Computed values

When orthorhombic Cr5GaRh6 in Immm, orthorhombic is calculated with r²SCAN, the maximum spin moment within an atomic sphere is 2.90 μB. When Ba3Sr2Ga2 in C2/m is calculated with r²SCAN, the maximum spin moment within an atomic sphere is 0.17 μB.